Computed values

At the r²SCAN+rVV10 level, triclinic ReB₂S₄ (P1̄) (temperature: 300) shows an isotopically pure average lattice thermal conductivity at 300 K (r2SCAN, BTE) of 62.04 W/(m·K), a τ_4ph⁻¹/τ_tot⁻¹ for heat-carrying modes (r2SCAN-BTE, T = 300 K) of 2.0 % and a phonon MFP at 50% of cumulative κ_L at 300 K from the Boltzmann transport equation with r2SCAN of 153.4 nm.
At the r²SCAN level, orthorhombic TaHfKRbON₃ (Pbca) (temperature: 300) shows an isotopically pure average lattice thermal conductivity at 300 K (r2SCAN, BTE) of 0.97 W/(m·K), a τ_4ph⁻¹/τ_tot⁻¹ for heat-carrying modes (r2SCAN-BTE, T = 300 K) of 30.6 % and a phonon MFP at 50% of cumulative κ_L at 300 K from the Boltzmann transport equation with r2SCAN of 3.5 nm.
At the r²SCAN level, HfZr7O12S4 (P2221) (temperature: 300) shows an isotopically pure average lattice thermal conductivity at 300 K (r2SCAN, BTE) of 3.23 W/(m·K), a τ_4ph⁻¹/τ_tot⁻¹ for heat-carrying modes (r2SCAN-BTE, T = 300 K) of 8.8 % and a phonon MFP at 50% of cumulative κ_L at 300 K from the Boltzmann transport equation with r2SCAN of 3.4 nm.
At the r²SCAN level, Zn2Pt3O8 (C2/m) (temperature: 300) shows an isotopically pure average lattice thermal conductivity at 300 K (r2SCAN, BTE) of 32.71 W/(m·K), a τ_4ph⁻¹/τ_tot⁻¹ for heat-carrying modes (r2SCAN-BTE, T = 300 K) of 6.2 % and a phonon MFP at 50% of cumulative κ_L at 300 K from the Boltzmann transport equation with r2SCAN of 202.4 nm.